MgCd2Zn2S5 (C2/m) by MACE-MPA-0 (machine-learned potential) → min. optical phonon freq. at Γ (imag. as negative) -97.01 cm-1